DFT results

Q: What does PBEsol give for the (110) surface of W-Co-Ni compound W₂CoNi (Pmmm) (film thickness 8.6 Å)?
A: The surface energy is 3.0 J m⁻².

Q: What does LDA give for the (110) surface of Ta-V-Ru compound TaVRu₂ (P4/mmm) (film thickness 8.3 Å) (remark: doubtful: it includes the strain energy of another functional's geometry)?
A: The surface energy is 3.1 J m⁻².

Task: estimate the PET-OMAD-S (machine-learned potential) result for the (001) surface of zirconium titanium nitride ZrTi₂N₃ (Immm) (film thickness 13.8 Å).
Answer: surface energy 3.2 J m⁻²

Task: estimate the EAM (force field) result for the (101̄1) surface of Pt-Pd compound Pt₃Pd₂ (R3̄m) (film thickness 4.8 Å).
Answer: surface energy 2.2 J m⁻²

Q: What does LDA give for the (100) surface of VO₂(R) (film thickness 9.1 Å)?
A: The surface energy is 1.0 J m⁻².

Q: What does LDA give for the (100) surface of Y-Cu compound YCu₂ (Imma) (film thickness 4.2 Å) (remark: doubtful: it includes the strain energy of another functional's geometry)?
A: The surface energy is 1.7 J m⁻².

Q: What does PBE give for the (111) surface of Pt-In compound PtIn₂ (Fm3̄m) (film thickness 7.5 Å)?
A: The surface energy is 0.7 J m⁻².

Q: What does PBE give for the (100) surface of CaFe₂PAs (I4mm) (film thickness 3.9 Å) (remark: doubtful)?
A: The surface energy is 1.5 J m⁻².

Task: estimate the LDA result for the (001) surface of Mo-Al compound MoAl₁₂ (Im3̄) (film thickness 7.5 Å) (remark: doubtful: it includes the strain energy of another functional's geometry).
Answer: surface energy 1.4 J m⁻²

Task: estimate the MACE-MPA-0 (machine-learned potential) result for the (112̄0) surface of Ga₂AlAs₂Sb (P3m1) (film thickness 4.1 Å).
Answer: surface energy 0.5 J m⁻²

Q: What does r²SCAN give for the (100) surface of strontium gallium tantalum oxide Sr₂GaTaO₆ (I4/m) (film thickness 8.3 Å)?
A: The surface energy is 1.5 J m⁻².

Task: estimate the PBE result for the (0001) surface of Nb-Co compound NbCo₃ (P6₃/mmc) (film thickness 8.3 Å).
Answer: surface energy 2.6 J m⁻²

Task: estimate the r²SCAN result for the (001) surface of TiSi2-type TiGe₂ (film thickness 8.7 Å).
Answer: surface energy 1.7 J m⁻²

Q: What does PBEsol give for the (112̄0) surface of ScCu₂N₂I (P6̄m2) (film thickness 6.5 Å)?
A: The surface energy is 0.6 J m⁻².

Task: estimate the r2SCAN+rVV10 result for the (0001) surface of corundum-type In₂O₃ (film thickness 4.9 Å) (remark: doubtful: it includes the strain energy of another functional's geometry).
Answer: surface energy 1.5 J m⁻²

Q: What does WC give for the (001) surface of W2Mo (I4/mmm) (4.7 Å film) (remark: doubtful: it includes the strain energy of another functional's geometry)?
A: The surface energy is 4.5 J m⁻².

Task: estimate the PBEsol result for the (110) surface of ordered Ge₀.₅Si₀.₅O₂ (I4₁md) (film thickness 6.5 Å).
Answer: surface energy 1.1 J m⁻²

Task: estimate the r²SCAN result for the (110) surface of Pd-Au compound PdAu (P4/nmm) (film thickness 6.1 Å) (remark: doubtful: it includes the strain energy of another functional's geometry).
Answer: surface energy 1.5 J m⁻²

Q: What does PBE+D3 give for the (112̄0) surface of CsBrF₆ (R3̄) (film thickness 4.0 Å) (remark: doubtful: it includes the strain energy of another functional's geometry)?
A: The surface energy is 0.2 J m⁻².

Q: What does CHGNet 0.3.0 (machine-learned potential) give for the (112̄0) surface of PbSnSeTe (R3m) (film thickness 6.6 Å)?
A: The surface energy is 0.2 J m⁻².

Q: What does PET-OMat-S (machine-learned potential) give for the (112̄0) surface of ordered GaTe₀.₅Se₀.₅ (R3̄m) (film thickness 7.9 Å)?
A: The surface energy is 0.1 J m⁻².

Q: What does PBE give for the (010) surface of Nb-W compound Nb₂W₃ (Fmmm) (film thickness 6.8 Å)?
A: The surface energy is 2.9 J m⁻².

Task: estimate the WC result for the (010) surface of titanium silicide TiSi (Cmmm) (film thickness 16.4 Å) (remark: doubtful: it includes the strain energy of another functional's geometry).
Answer: surface energy 1.4 J m⁻²

Q: What does LDA give for the (100) surface of AgInS2 (Pna21) (10.5 Å film) (remark: doubtful: it includes the strain energy of another functional's geometry)?
A: The surface energy is 0.5 J m⁻².

Task: estimate the PET-OMat-S (machine-learned potential) result for the (110) surface of InPb4Te5 (I4/mmm) (6.4 Å film).
Answer: surface energy 0.1 J m⁻²

Q: What does PBEsol give for the (001) surface of GeO2 (I41/amd) (9.1 Å film)?
A: The surface energy is 1.9 J m⁻².

Task: estimate the WC result for the (11-20) surface of Al3NPAs (P3m1) (7.3 Å film) (remark: doubtful: it includes the strain energy of another functional's geometry).
Answer: surface energy 0.5 J m⁻²

Task: estimate the PET-OMat-S (machine-learned potential) result for the (11-20) surface of L11 PtPd (R-3m) (7.0 Å film).
Answer: surface energy 1.7 J m⁻²

Task: estimate the PBE result for the (112̄0) surface of ordered InP₀.₅As₀.₅ (R3̄m) (film thickness 5.9 Å) (remark: doubtful: it includes the strain energy of another functional's geometry).
Answer: surface energy 0.6 J m⁻²

Measurements on Pd (fcc, Fm-3m) find a mean surface energy of 2.1 J/m².
Q: What does LDA give for the (111) surface of Pd (Fm-3m) (15.7 Å film) (remark: doubtful: it includes the strain energy of another functional's geometry)?
A: The surface energy is 1.9 J m⁻².

Q: What does PBE give for the (110) surface of zinc-blende CdS (F-43m) (6.3 Å film)?
A: The surface energy is 0.4 J m⁻².

Task: estimate the PBE result for the (0001) surface of Mn-Sn compound Mn₃Sn (P6₃/mmc) (film thickness 4.3 Å).
Answer: surface energy 1.4 J m⁻²